{"formula": "Ti5Ru4", "sg": "P-3m1", "case": "interstitial O", "xc": "r2SCAN meta-GGA", "binding energy Eb of one inserted O atom [eV]": 3.03, "ΔV on adding one O atom [Å^3]": 8.6, "change in total magnetization of the cell upon insertion of one O atom [Bohr magnetons]": 0.00}
{"formula": "Fe8La4Ca3Ba9O30", "sg": "P1", "case": "O_i defect", "xc": "r²SCAN+U", "binding energy Eb of one inserted O atom [eV]": -0.08, "ΔV on adding one O atom [Å^3]": 7.7, "change in total magnetization of the cell upon insertion of one O atom [Bohr magnetons]": 0.00, "magnitude of the volume change on inserting one O atom [Å^3]": 7.7}